First-principles data

Task: estimate the r²SCAN+U+rVV10 result for CsKFe2I8 [#12].
Answer: magnitude of the Fe spin magnetic moment with spin-orbit coupling 3.81 Bohr magnetons

Q: What does DFT-r2SCAN give for the Ti0.7Hf0.3O2/Ge interface (remark: a learned potential made the glass; this method failed its lab check)?
A: The density of the dielectric is 4.977 g/cm³ and the electronic dielectric constant of the gate insulator is 4.516.